DFT results

formula, space group, case, functional, remark, result, lab value
GaCuTi₄N₂(112̄0) slab, P6̄m2, 7.4 Å film, PET-OMat-S (machine-learned potential), -, surface energy per unit area 2.03 J/m2, -
TiAl3-type Pd₃V, -, -, r²SCAN, -, unit-cell parameter a 3.854 angstrom; unit-cell parameter c 7.784 angstrom, "a = 3.847, c = 7.753 Å (D022)"
IrTiLiSi, F4̄3m, "magnesium dopant on a lithium site, 1 in 16", PBEsol, "doubtful: the moment doesn't fit the electron count, so bands are partly filled on this k-mesh", net spin magnetization integrated over the cell 0.753 μ_B; largest atomic spin magnetic moment 0.047 μ_B, -
SnWS₂Se₂, Cm, -, r2SCAN+SOC, doubtful: it includes the strain energy of another functional's geometry, enthalpy of formation -0.28 eV atom⁻¹, -
CdCN₂, R3̄m, "titanium dopant on a cadmium site, 1 in 16", PBEsol, -, energy of substitution -1.55 eV, -
Ta₃Sr₂Ba₂NaO₁₂, Fmmm, -, r2SCAN+rVV10, -, enthalpy of formation -3.22 eV atom⁻¹, -
Mo₅V₃N₈, P3̄m1, "neutral vanadium-on-molybdenum antisite defect (site 2 of 3), 32-atom cell", GAM, -, electronic DOS in a window of about ±0.4 eV centered on the Fermi energy 0.513 states/eV per atom, -
AlInCu₂Te₄(1 0 0) slab, I4̄2m, 6.1 Å film, PET-OMAD-S (machine-learned potential), -, surface energy per unit area 0.54 J/m2, -
Sn₆AsTe₃S₂, C2/m, "gallium dopant on a tin site (site 1 of 2), 1 in 18", PBEsol, -, unit-cell parameter a 7.312 angstrom; unit-cell edge length b 12.70 angstrom; unit-cell parameter c 7.300 angstrom; average distance from the dopant site to its 6 nearest neighbors 2.917 angstrom; lattice volume change on a per-atom basis -1.171 %, -
NiPd₂Co₂(112̄0) slab, R3m, 3.9 Å film, PBEsol, -, work function Φ 4.68 eV, -
Mo₂VTiO₆, R3, "hafnium dopant on a titanium site, 1 in 4", r²SCAN, doubtful: two programs disagree under PBEsol, energy of substitution -0.72 eV, -
CuGdO₂(112̄0) slab, R3̄m, 5.4 Å film, r²SCAN, -, largest atomic spin magnetic moment 6.914 μ_B, -
MgRh2Si, Cmcm, "(001) surface, 14.0 Å film", HSE06, -, computed Eg 0.00 eV, -
SnPb₂S₃, -, "(100)-oriented film, about 8 Å thick ({110} on the underlying cubic axes), with Zn for the outermost Pb", rVV10, -, average nearest-neighbor distance ⟨dNN⟩ 2.529 angstrom; out-of-plane distance between the outermost atoms 7.518 angstrom; distance from a substituted site to the nearest host atom in the film 2.355 angstrom, -
HgCu₂SiSe₄, Pmn2₁, "tellurium dopant on a mercury site, 1 in 4", r²SCAN, -, energy of substitution 1.90 eV, -
PdNa₂Cl₆, -, "neutral sodium-on-palladium antisite defect in a sheet, 36-atom cell", r²SCAN, -, computed largest energy gap near the Fermi level 1.605 eV; computed energy gap between occupied and unoccupied states 0.000 eV, -